Simulation summary

1. c-BN, substitutional vanadium impurity at the boron site, charge +1, spin 1/2, about D2d symmetry, nucleus: N with 3 B at 1.55 to 1.57 Å and 1 V at 1.79 Å, 1.79 Å from the atom with the most spin, mean of 4 alike: r²SCAN on HSE06 geometries CQ(¹⁴N) -1.31 MHz, spin-up minus spin-down electron count in the atom's Voronoi cell 0.002 electrons
2. AlN, complex of a substitutional boron impurity at the aluminum site and a substitutional boron impurity at the aluminum site, charge -1, spin 1/2, about C1 symmetry, nucleus: N with 1 B at 1.58 Å and 3 Al at 1.91 to 1.92 Å, 1.58 Å from the atom with the most spin: r²SCAN on HSE06 geometries (remark: this charge is never the stable one) CQ(¹⁴N) 1.43 MHz, spin-up minus spin-down electron count in the atom's Voronoi cell 0.045 electrons